Simulation summary

crystal; symmetry; case; functional; remark; result
zirconium cobalt silicide ZrCo₃Si₂; C2/m, No. 12; V_Si (q = 0) (7-fold site), 36-atom cell; r²SCAN; doubtful; "spin polarisation near the Fermi level -5.43 %; net spin moment of the cell 3.868 μB; largest spin moment on one atom 1.457 μB"
titanium molybdenum rhenium sulfide TiMoReS₆; Cm, No. 8; 2D form, 2 layers; HSE06+D3(BJ); -; calculated band gap 0.00 eV
ordered Zr₀.₄Ti₀.₆C; Immm, No. 71; -; HSE06; doubtful: it includes the strain energy of another functional's geometry; formation energy -0.94 eV per atom
F1 In1 S4 Sb2; -; Mg_Sb (5-fold site) in a sheet, 1 in 8; PBEsol; doubtful; work function 5.76 eV
As1 Mn1 O6 Sr1; P312, No. 149; -; r²SCAN; -; "lattice constant a 4.896 Å; lattice constant c 5.430 Å"
ordered Hf₀.₅Zr₀.₅O₂; I4₁md, No. 109; Cuᵢ (q = 0), 24-atom cell; HSE06; -; largest shift of a host atom 0.339 Å
rubidium telluride RbTe; P-62m, No. 189; Bi_Te (site 2 of 2), 1 in 18; PBEsol; -; "net spin moment of the cell 1 μB; largest spin moment on one atom 0.308 μB"
scandium copper oxide ScCuO₂; -; (11-20)-cut slab, about 10 Å thick; HSEsol; -; ionization potential 4.99 eV
Mg2PbS3; -; (11-20) film, about 8 Å thick (on the ordered crystal's own axes); r²SCAN; -; electron affinity 3.07 eV
Sc₄Pd₂AgIn intermetallic; R-3m, No. 166; (10-10) face, 5.5 Å film; r2SCAN+rVV10; -; calculated band gap 0.00 eV
CoPt₃Cu₃ intermetallic; R3m, No. 160; (11-20) face, 5.3 Å film; r²SCAN; -; "density of states within about 0.2 eV of the Fermi level 0.888 states/eV per atom; spin polarisation near the Fermi level -12.68 %; largest spin moment on one atom 2.098 μB"
lanthanum copper oxide LaCuO₃; P2₁/c, No. 14; -; SevenNet-0 (machine-learned potential); -; bulk modulus 43 GPa
ordered PbS₀.₆Se₀.₄; I4/mmm, No. 139; (110) face, 12.0 Å film; vdW-DF2; -; ionization potential 4.73 eV
silver vanadium selenide Ag₃VSe₄; P-43m, No. 215; -; LDA; -; hole mass (harmonic mean over directions) 0.650 m_e
Mo1 Nb1 S3 Se1; Pm, No. 6; 2D form, 1 layer; TM; -; calculated band gap 0.00 eV
Bi2 Ge3 Te6; Cm, No. 8; I_Te (site 4 of 6), 1 in 18; MACE-MPA-0 (machine-learned potential); doubtful: it includes the strain energy of another functional's geometry; substitution energy 0.00 eV
Ti₃Sn intermetallic; Pm-3m, No. 221; La_Ti, 1 in 24; WC; -; density of states within about 0.4 eV of the Fermi level 1.458 states/eV per atom
lithium lutetium platinum germanide LiLuPtGe; F-43m, No. 216; -; r²SCAN; -; calculated band gap 0.48 eV
RbNaPtF6; P312; neutral H interstitial, 27-atom cell, from the pure elements; r²SCAN; -; formation energy 0.13 eV
monazite-type strontium selenate; -; (001) face, 6.9 Å film; mBEEF; doubtful: it includes the strain energy of another functional's geometry; surface energy 0.37 J/m²
AsS; P212121; Cl substituting for S (site 1 of 2), 1 in 16; PET-OMat-S+D3(BJ) (machine-learned potential); -; substitution energy -0.73 eV
rock-salt SnAs; Fm-3m; (110) surface, 16.2 Å film; PBEsol; -; density of states within about 0.2 eV of the Fermi level 0.426 states/eV per atom
indium gallium aluminum antimonide InGaAlSb₃; Amm2, No. 38; -; PET-OMat-S (machine-learned potential); -; lowest optical phonon at the zone centre (negative if imaginary) 13.64 cm⁻¹
thallium tin bromide TlSn₂Br₅; Fmmm, No. 69; In_Sn, 1 in 8; PBEsol; doubtful: the moment doesn't fit the electron count, so bands are partly filled on this k-mesh; "net spin moment of the cell 0.500 μB; largest spin moment on one atom 0.157 μB"